Computed values

At the DFT-r2SCAN level, the (104) surface of InSCl in Pbca, no. 61 shows a surface energy of 0.11 J m⁻².

At the DFT-r2SCAN level, the (102) surface of Sn2GeSi in I-42d shows a surface energy of 0.95 J m⁻².

At the DFT-r2SCAN level, the (321) surface of CdIn in I41/a, no. 88 shows a surface energy of 0.43 J m⁻².

At the DFT-PBEsol level, the (10-13) surface of Ti3SiB4 in P-6m2, no. 187 shows a surface energy of 3.01 J m⁻².